optB88-vdW//r²SCAN+rVV10 predicts that the reaction [C5H14NSi]* + HfI4 → I* + [C5H14NSi]HfI3* at a full inhibitor layer of (dimethylamino)trimethylsilane (bound by SiMe3(NMe2) → SiC5H14N* + ½ H2; 1.9 per nm²) on bare Ru(0001) slab (1.57 nm² cell) (remark: not checked against measurements; an unconfirmed saddle) has an apparent barrier (transition state vs. separated reactants) of 0.02 eV and an activation barrier relative to the adsorbed state of 0.57 eV.
rev-vdW-DF2//r²SCAN+rVV10 predicts that the reaction O-H* + Hf(NMe2)4 → O-Hf(NMe2)3* + HNMe2 (Hf(NMe2)4 = tetrakis(dimethylamido)hafnium) at a full inhibitor layer of bis(dimethylamino)dimethylsilane (bound by SiMe2(NMe2)2 + H* → SiC4H12N* + C2H7N; 1.7 per nm²), less one molecule per cell, on amorphous HfO2 with 6.7 OH/nm² (1.19 nm² cell) (remark: not checked against measurements; one patch of a glass that a learned potential made; other bonds change too) has an apparent barrier (transition state vs. separated reactants) of -1.26 eV, a change in transition-state energy on inhibition, inhibited minus uninhibited, most favourable site on each surface of 0.41 eV, a reaction energy before product desorption, relative to the separated reactants of -1.65 eV and an energy of the separated products relative to the separated reactants of -1.66 eV.
HSE06-D3(BJ)//r²SCAN+rVV10 gives the reaction O-H* + MoO2Cl2 → O-MoO2Cl* + HCl at a full inhibitor layer of 1,2,4-triazole (bound by triazole + OH* → C2H2N3* + H2O; 2.7 per nm²), less one molecule per cell, on amorphous Al2O3 with 7.2 OH/nm² (1.11 nm² cell) (remark: not checked against measurements; one patch of a glass that a learned potential made; the slab has a lower form) an apparent barrier (transition state vs. separated reactants) of -0.85 eV, an activation barrier relative to the adsorbed state of 0.70 eV and an energy of the separated products relative to the separated reactants of -0.88 eV.
rev-vdW-DF2//r²SCAN+rVV10 gives the reaction [C6H5N]H* + MoCl5 → [C6H5N]MoCl4* + HCl at a full inhibitor layer of aniline (bound by aniline → C6H6N* + H*; 1.4 per nm²), less one molecule per cell, on dried amorphous SiO2, with strained, exposed Si and 1.4 free OH per nm² (1.45 nm² cell) (remark: not checked against measurements; one patch of a glass that a learned potential made; the slab has a lower form) an apparent barrier (transition state vs. separated reactants) of 1.01 eV, an activation barrier relative to the adsorbed state of 1.74 eV, a reaction energy before product desorption, relative to the separated reactants of -0.19 eV and an energy of the separated products relative to the separated reactants of 0.03 eV.